| compound | case | theory | remark | ¹⁷O NMR quadrupolar coupling parameter C_Q [MHz] |
|---|---|---|---|---|
| am-InGaZnO4 | O atom (bonded to 1 In, 1 Ga and 1 Zn; 3.12 Å from the defect) at an O vacancy (charge +2; the missing O was bonded to 3 In and 1 Ga; nearest metals In at 2.1 Å, Ga at 2.3 Å, In at 2.5 Å, In at 3.0 Å and Ga at 3.3 Å) | LAK on r2SCAN geometries | such values missed their lab check; a learned potential made the glass; includes a lasting rearrangement of the glass | 4.95 |
| amorphous In-Ga oxide (In:Ga = 2:1) | O atom (bonded to 4 In and 1 Ga at 1.93 to 2.56 Å), defect-free, quenched sample 2 | r2SCAN with semicore states | such values missed their lab check; a learned potential made the glass; the sign means little, as η is near 1 | -0.71 |